Calculated properties

* lanthanum ruthenium indium boride (LaRu2In2B) (P4/mmm, no. 123): r2SCAN near-Fermi-level density of states (DOS, window half-width ≈ 0.2 eV) 0.332 states/eV per atom, direction-averaged Drude plasma frequency 2.627 eV, intraband plasma frequency ω_p (E ∥ ab) 2.415 eV, bare c-axis plasma frequency ω_p,c 3.007 eV, ⟨ρλ⟩ (orientational average) 30.76 10⁻¹⁶ Ω m², basal-plane ρλ 32.67 10⁻¹⁶ Ω m²
* Rh2ZnAl (P4/mmm): SCAN near-Fermi-level density of states (DOS, window half-width ≈ 0.2 eV) 0.245 states/eV per atom, average Fermi velocity 8.198 10⁵ m/s
* W2O2IBr3 (P1): r2SCAN+rVV10 near-Fermi-level density of states (DOS, window half-width ≈ 0.2 eV) 0.269 states/eV per atom
* Ga2Al2N3As (P3m1, no. 156), under 5 GPa pressure: r2SCAN near-Fermi-level density of states (DOS, window half-width ≈ 0.2 eV) 0.132 states/eV per atom
* Mo2Ru3Ni (P3m1), +1.5% shear strain between [11-20] and [1-100]: HISS near-Fermi-level density of states (DOS, window half-width ≈ 0.2 eV) 0.718 states/eV per atom, strain energy E_s 0.961 meV atom⁻¹, shearing stress (τ) 1.496 GPa
* ruthenium germanide (Ru2Ge) (P-62m, no. 189): r2SCAN near-Fermi-level density of states (DOS, window half-width ≈ 0.2 eV) 0.751 states/eV per atom
* CaPt2Zn3 (P6/mmm): r2SCAN near-Fermi-level density of states (DOS, window half-width ≈ 0.2 eV) 0.304 states/eV per atom, direction-averaged Drude plasma frequency 6.317 eV, intraband plasma frequency ω_p (E ∥ ab) 4.879 eV, bare c-axis plasma frequency ω_p,c 8.492 eV, ⟨ρλ⟩ (orientational average) 11.73 10⁻¹⁶ Ω m², basal-plane ρλ 16.86 10⁻¹⁶ Ω m²
* Sn2Si7C (R3m, no. 160): LDA near-Fermi-level density of states (DOS, window half-width ≈ 0.2 eV) 0.116 states/eV per atom
* Hf-Rh-Pd-Sn compound HfRhPdSn (F-43m, no. 216), with the lattice vectors of HfRhNiSn: LDA near-Fermi-level density of states (DOS, window half-width ≈ 0.2 eV) 0.553 states/eV per atom, average Fermi velocity 4.002 10⁵ m/s
* B2 VRu (Pm-3m, no. 221): PBEsol near-Fermi-level density of states (DOS, window half-width ≈ 0.2 eV) 1.593 states/eV per atom, average Fermi velocity 3.049 10⁵ m/s, shear modulus (VRH average) 88.45 GPa, Hill-averaged Young's modulus 239.8 GPa, C11 361.6 GPa, C12 234.9 GPa
* Sc-Pt-Ga compound ScPt2Ga (P4/mmm, no. 123): LDA near-Fermi-level density of states (DOS, window half-width ≈ 0.2 eV) 0.374 states/eV per atom, average Fermi velocity 6.395 10⁵ m/s
* D022 niobium trialuminide, [100] axis strained uniaxially by -0.5%: revTPSS near-Fermi-level density of states (DOS, window half-width ≈ 0.2 eV) 0.161 states/eV per atom, average Fermi velocity 2.918 10⁵ m/s, strain energy E_s 0.284 meV atom⁻¹, uniaxial stress σ (positive in tension) -1.099 GPa
* Ni-Bi compound NiBi2 (C2/m, no. 12), under 0.5 GPa pressure: r2SCAN near-Fermi-level density of states (DOS, window half-width ≈ 0.2 eV) 0.448 states/eV per atom
* Sc-Co-Ga compound Sc2Co3Ga (R-3m, no. 166), [1-100] axis strained uniaxially by +0.5%: r2SCAN+rVV10 near-Fermi-level density of states (DOS, window half-width ≈ 0.2 eV) 1.120 states/eV per atom, strain energy E_s 0.198 meV atom⁻¹, uniaxial stress σ (positive in tension) 0.952 GPa
* Mo-Ni compound MoNi3 (R-3m, no. 166): HSE06 (remark: doubtful: the cell isn't fully relaxed) near-Fermi-level density of states (DOS, window half-width ≈ 0.2 eV) 0.589 states/eV per atom, degree of spin polarisation around E_F -25.19 %, maximum local spin moment 0.942 Bohr magnetons
* In4BSb5 (Imm2, no. 44): HSE03 near-Fermi-level density of states (DOS, window half-width ≈ 0.2 eV) 0.017 states/eV per atom
* ordered HfTa0.5Nb0.5Ge (Immm, no. 71), shear strain of +4.5% between the [001] and [010] directions: HSE06 near-Fermi-level density of states (DOS, window half-width ≈ 0.2 eV) 0.334 states/eV per atom, strain energy E_s 10.12 meV atom⁻¹, shearing stress (τ) 3.953 GPa
* Nb-Co-Ga compound Nb3Co2Ga3 (P-62m, no. 189): r2SCAN near-Fermi-level density of states (DOS, window half-width ≈ 0.2 eV) 0.307 states/eV per atom, degree of spin polarisation around E_F -19.66 %, maximum local spin moment 1.093 Bohr magnetons
* Co-Pt-Ni compound CoPtNi2 (P4/mmm, no. 123): SCAN near-Fermi-level density of states (DOS, window half-width ≈ 0.2 eV) 0.778 states/eV per atom, average Fermi velocity 3.613 10⁵ m/s, degree of spin polarisation around E_F -63.60 %, maximum local spin moment 2.103 Bohr magnetons
* lanthanum palladium zinc germanide (LaPdZnGe2) (I-4m2, no. 119), +2% biaxial strain parallel to (110): HSE06 near-Fermi-level density of states (DOS, window half-width ≈ 0.2 eV) 0.190 states/eV per atom, strain energy E_s 8.083 meV atom⁻¹, avg. in-plane stress (+ = tension) 3.320 GPa
* Ta-Au compound Ta4Au (Fmmm, no. 69), -2% biaxial strain parallel to (010): v2-sregTM near-Fermi-level density of states (DOS, window half-width ≈ 0.2 eV) 0.882 states/eV per atom
* tantalum niobium titanium nitride (TaNbTiN3) (Amm2, no. 38): LDA near-Fermi-level density of states (DOS, window half-width ≈ 0.2 eV) 0.483 states/eV per atom
* molybdenum ruthenium silicide (MoRuSi) (I4mm, no. 107): TM near-Fermi-level density of states (DOS, window half-width ≈ 0.2 eV) 0.586 states/eV per atom, average Fermi velocity 3.818 10⁵ m/s
* W-Mo-Ru-Ir compound WMoRu5Ir (Amm2, no. 38): r2SCAN near-Fermi-level density of states (DOS, window half-width ≈ 0.2 eV) 0.810 states/eV per atom